Computed values

## tetragonal LuUF8 [No. 81]
r2SCAN+U results
D_calc: 7.59 g cm⁻³
decomposition energy ΔE_d (compound minus competing phases): 26 meV atom⁻¹

## triclinic Mg3Si2S7 [No. 1]
HSEsol results
magnetic moment per atom: 0.00 μ_B/atom

## tetragonal KCu2Se2 [No. 139]
rev-vdW-DF2 results
magnetic moment per atom: 0.00 μ_B/atom

## orthorhombic Ba2CdP2 [No. 36]
r²SCAN results
heat of formation: -1.08 eV/atom

## orthorhombic perovskite strontium hafnate [No. 62]
HSE06 results
atomic volume: 13.7 Å³/atom

## hexagonal Li5(CN2)N [No. 187]
HSE06 results
calculated min. direct gap: 3.74 eV

## monoclinic K3V7O16 [No. 8]
r2SCAN+U results
maximum atomic magnetic moment μ_max: 1.31 μB
μ_0M: 0.14 T
energy by which FM order is favored over the best competing order: 2 meV per magnetic atom

## Na4MnOF4 [P4/nmm]
r²SCAN results
magnetic moment per atom: 0.00 μ_B/atom

## orthorhombic Na4LiF5 [No. 71]
DD-r2SCANH results
calculated band gap: 13.30 eV

## monoclinic Li5Cr2H12 [No. 12]
r²SCAN results
heat of formation: -0.26 eV/atom

## monoclinic Gd(OH)3 (gadolinium hydroxide) [No. 4], compare: structure
PBE against the same structure results
energy with respect to the lower-energy polymorph reported for the trial (PBE): 24 meV atom⁻¹

## monoclinic Tl2Ag2ZrSe4 [No. 12]
r2SCAN+rVV10 results
calculated band gap: 0.57 eV